r2SCAN meta-GGA run on amorphous InGaZnO4 quenched at 270 K/ps, O atom (bonded to 2 In and 2 Ga; 3.15 Å from the defect) at interstitial H (charge -1; as a hydroxyl; nearest metals Zn at 2.6 Å, In at 2.6 Å, In at 2.7 Å, Ga at 3.0 Å and In at 3.4 Å) (remark: such values missed their lab check; a learned potential made the glass; metals trap two of the electrons, and in HSE06 such forms are almost never as stable as charge +1) finished: electric quadrupole coupling constant C_Q of the O-17 nucleus = 3.13 MHz, EFG asymmetry parameter η = 0.79